Calculated properties

According to r2SCAN, Pu3FeRb2O12 in C2/m has an electron effective mass at 17° from the normal to the ab plane of 4.7 m₀, an electron m* (∥ b) of 5.7 m₀ and an effective electron mass at 17° to the a direction of 12 m₀.

At the r²SCAN+rVV10 level, MnNa2Ge2Se6 in I4/mcm shows an in-plane electron effective mass m*ab of 0.77 m₀ and a me*[001] of 0.67 m₀.

At the r²SCAN+rVV10 level, InS in C2/m shows an effective electron mass at 2° to the a* axis of 0.20 m₀, an electron m* (∥ b) of 0.45 m₀ and a me* at 2° from c of 0.49 m₀. In experiments on InS (orthorhombic, Pnnm), the electron mass is 0.4 m_e.

At the r²SCAN+U+rVV10 level, Al2MnI6Cl2 in C2/m shows an electron effective mass at 18° from the normal to the ab plane of 9.9 m₀, an effective electron mass at 18° to the a direction of 12 m₀ and an electron m* (∥ b) of 14 m₀.

At the r²SCAN+U level, FeSe2O5 in Pbcn shows a me*[001] of 1.2 m₀, an electron m* (∥ b) of 1.9 m₀ and a me*[100] of 4.2 m₀.

According to r2SCAN, SrKBP2O8 in Cc has an electron effective mass perpendicular to the ab plane of 0.52 m₀, a me*[100] of 0.56 m₀ and an electron m* (∥ b) of 0.57 m₀.

According to r2SCAN, ZrHfO4 in P21 has an electron m* (∥ b) of 1.7 m₀, an effective electron mass at 21° to the a direction of 2.8 m₀ and an electron effective mass at 21° from the normal to the ab plane of 4.4 m₀.

According to r²SCAN+rVV10, Pb2InBr5 in P21/c has an effective electron mass at 7° to the a* axis of 0.47 m₀, a me* at 7° from c of 0.79 m₀ and an electron m* (∥ b) of 1.3 m₀.

At the r²SCAN+U level, Mg5MnO6 in C2/m shows an electron m* (∥ b) of 0.36 m₀ and an electron mass transverse to that direction of 0.37 m₀.

At the r²SCAN+rVV10 level, Cu2Ca3Br8 in C2/m shows an electron m* (∥ b) of 0.38 m₀, a [10−1]-direction electron mass of 0.67 m₀ and an electron effective mass at 23° from the normal to the ab plane of 0.79 m₀.

At the r2SCAN level, MnMg2BaH8 in P-3m1 shows an in-plane electron effective mass m*ab of 6.9 m₀ and a me*[001] of 8.6 m₀.

According to r²SCAN+rVV10, Cs2NaPuCl6 in I4/m has an in-plane electron effective mass m*ab of 39 m₀ and a me*[001] of 42 m₀.

According to r²SCAN+rVV10, C12H16Br2N4NiO4 in P21/c has an electron m* (∥ b) of 2.2 m₀ and a me*[100] of 3.6 m₀.

According to r²SCAN+rVV10, GaAgLiBr5 in C2/c has an electron m* (∥ b) of 0.37 m₀, an effective electron mass at 8° to the a* axis of 0.39 m₀ and a me* at 8° from c of 0.44 m₀.

According to r²SCAN+rVV10, FeRbSe2 in C2/c has a me* at 2° from c of 2.2 m₀, an effective electron mass at 2° to the a* axis of 9.3 m₀ and an electron m* (∥ b) of 12 m₀.

At the r2SCAN level, CdO in P63mc shows an in-plane electron effective mass m*ab of 0.054 m₀ and a me*[001] of 0.069 m₀. Measurements on CdO (Fm-3m) find an electron mass of 0.3 m_e.